Simulation summary

- m-HfO<sub>2</sub>, H interstitial neighboring In substituting for Hf (H<sub>i</sub>–In<sub>Hf</sub>), spin-polarized, total moment 1 μB at charge state -1 and 0 μB at charge state -2, not the lowest-energy structure but a metastable one at charge state -1: DD-r2SCAN (remark: one charge is never the lowest (negative U); the pair isn't bound at some charges; such values missed their lab check) emission FWHM at 0 K for electron capture in charge state -1 0.66 eV